* (1 1 0) IrMo surface (P4/mmm), film thickness 7.7 Å: HSE work function 4.7 eV
* Sc5AuAl4 (P4/mmm), (110) surface, 9.5 Å film: GGA-PBEsol work function 3.6 eV
* (1 0 0) Pt2ScSi2 surface (P4/nmm), film thickness 11.6 Å: GGA-PBEsol work function 4.5 eV
* (0001) Zn6IrCa2 surface (P-3m1), film thickness 11.9 Å: DFT-LDA work function 3.2 eV
* (11-20) NbCaO3 surface (R3c), film thickness 8.3 Å: r²SCAN work function 3.0 eV
* (11-20) Al2Cu4AgNi surface (R3m), film thickness 10.3 Å: SG4 work function 4.7 eV
* (1 0 0) IrY2Si2 surface (P4/mbm), film thickness 12.9 Å: r²SCAN work function 3.3 eV
* (11-20) Al7Ag surface (R-3m), film thickness 4.3 Å: r²SCAN work function 4.3 eV
* TiVRuSn (F-43m), (110) surface, 6.7 Å film: r²SCAN+D3(BJ) work function 4.3 eV
* (0 0 1) BiPtSb surface (P213), film thickness 9.9 Å: DFT-LDA work function 4.7 eV
* AmOCl (P4/nmm), (101) surface, 10.2 Å film: r²SCAN (remark: doubtful) work function 4.3 eV
* YI3, neutral Y monovacancy in a sheet, 32-atom supercell: GGA-PBEsol (remark: doubtful) work function 5.8 eV
* Sn2TiS2Se4 (C2/m), two-dimensional structure, 1-layer: rVV10 work function 5.9 eV
* CaPd4Ga2Al (R-3m), (10-10) surface, 3.7 Å film: r²SCAN work function 3.4 eV
* (1 1 0) Fe4Mn3 surface (C2/m), film thickness 3.8 Å: HSE (remark: doubtful) work function 4.4 eV
* HfNiP (Pnma), (010) surface, 7.3 Å film: r²SCAN+rVV10 work function 4.2 eV
* (0 0 1) FeLaF6 surface (Fm-3m), film thickness 12.8 Å: EV93 (remark: doubtful) work function 6.0 eV
* (1 0 0) RuYSi surface (P4/nmm), film thickness 14.6 Å: GGA-PBEsol work function 3.8 eV
* TiFeSi (Pnma), (010) surface, 3.9 Å film: GGA-PBEsol work function 4.4 eV
* Ti4W (P21/m), (010) surface, 4.6 Å film: r²SCAN work function 4.4 eV
* MgZr, (001) film, about 10 Å thick ({100} on the underlying cubic axes), with Cd for the outermost Mg: r²SCAN work function 3.7 eV
* (0 1 0) Al4Cu2Ti3 surface (C2/m), film thickness 8.5 Å: HISS work function 4.6 eV
* ReMoS3Te (Pm), two-dimensional structure, 1-layer: vdW-DF2 (remark: doubtful) work function 4.2 eV
* MoCo8 (I4/mmm), (001) surface, 7.0 Å film: BEEF-vdW (remark: doubtful) work function 4.7 eV